Computed values

Task: estimate the PET-MAD-S 1.6 (machine-learned potential) result for LiNiO6Cl in P312 (+2% biaxial strain in the (11-20) plane, other dimensions held).
Answer: strain energy 5.047 meV atom⁻¹ and average in-plane stress (tensile positive) 4.037 GPa

Q: What does PET-OMat-S (machine-learned potential) give for orthorhombic ZnMgO2 in Pmmn, orthorhombic ((010)-plane biaxial strain: -2%)?
A: The strain energy is 6.325 meV atom⁻¹ and the average in-plane stress (tensile positive) is -5.386 GPa.